Im-3m W(100) on Pa-3 MgSe2(100) | r2SCAN+rVV10 | shortest nearest-neighbor distance across the interface 2.47 Å | interface dipole potential step ΔV 0.385 eV
Pm-3m TbMg(110) on F-43m ZnS(110) | r2SCAN+rVV10 | shortest nearest-neighbor distance across the interface 2.77 Å | interface dipole potential step ΔV -0.484 eV
titanium hydride (101) deposited on ScAlN₂ (010) [wurtzite (10-10)] | r2SCAN+rVV10 | shortest nearest-neighbor distance across the interface 1.99 Å | interface dipole potential step ΔV 2.21 eV
palladium (100) deposited on lanthanum fluorosulfide (001) | r2SCAN+rVV10 | shortest nearest-neighbor distance across the interface 2.53 Å | interface dipole potential step ΔV 0.482 eV
R-3m PtCoO2(01-12) on I4/mmm Bi2O2Se(101) | r2SCAN+rVV10 | shortest nearest-neighbor distance across the interface 1.93 Å | interface dipole potential step ΔV 0.854 eV
vanadium (110) deposited on aluminum antimonide (110) | r2SCAN+rVV10 | shortest nearest-neighbor distance across the interface 2.48 Å | interface dipole potential step ΔV 0.883 eV
titanium aluminide (101) deposited on yttrium tantalate (001) | r2SCAN+rVV10 | shortest nearest-neighbor distance across the interface 1.98 Å | interface dipole potential step ΔV 0.0127 eV
HoTl (100) deposited on SrCuAs (101̄0) | r2SCAN+rVV10 | shortest nearest-neighbor distance across the interface 2.75 Å | interface dipole potential step ΔV -0.107 eV
dimolybdenum nitride (001) deposited on molybdenum trioxide (100) | r2SCAN+rVV10 | shortest nearest-neighbor distance across the interface 1.93 Å | interface dipole potential step ΔV -2.92 eV
neodymium monoselenide (100) deposited on nickel fluoride (100) | r2SCAN+rVV10 | shortest nearest-neighbor distance across the interface 2.28 Å | interface dipole potential step ΔV -3.22 eV
neodymium monosulfide (100) deposited on germanium selenide (001) | r2SCAN+rVV10 | shortest nearest-neighbor distance across the interface 2.90 Å | interface dipole potential step ΔV -1.82 eV
Pm-3m HoMg(100) on R3c ZnSnO3(11-20) | r2SCAN+rVV10 | shortest nearest-neighbor distance across the interface 2.01 Å | interface dipole potential step ΔV -2.18 eV
niobium diselenide (0001) deposited on CsHgF₃ (110) | r2SCAN+rVV10 | shortest nearest-neighbor distance across the interface 2.76 Å | interface dipole potential step ΔV -0.0904 eV
Fm-3m Au(100) on Ia-3 Mg3P2(110), fit 2 | r2SCAN+rVV10 | shortest nearest-neighbor distance across the interface 2.38 Å | interface dipole potential step ΔV 0.826 eV
tetragonal molybdenum dioxide (101) deposited on niobium pentoxide (100) | r2SCAN+rVV10 | shortest nearest-neighbor distance across the interface 2.06 Å | interface dipole potential step ΔV -1.84 eV
Ag₃Sn (001) deposited on beryllium silicon nitride (100) | r2SCAN+rVV10 | shortest nearest-neighbor distance across the interface 2.15 Å | interface dipole potential step ΔV -0.0448 eV